First-principles data

| Compound | Theory | Remark | Single-path hopping rate in the most favourable direction at 25 °C [s⁻¹] | Single-path hopping rate in the most favourable direction at 100 °C [s⁻¹] | Single-path hopping rate in the most favourable direction at 250 °C [s⁻¹] | Single-path hopping rate in the most favourable direction at 400 °C [s⁻¹] |
|---|---|---|---|---|---|---|
| single silicon atom on the (100) face of tungsten | transition-state theory on RPBE with r2SCAN+rVV10's prefactor | the same calculation in r2SCAN+rVV10 missed its lab check on barriers | 6.3e-20 | 1.8e-13 | 4.4e-06 | 0.054 |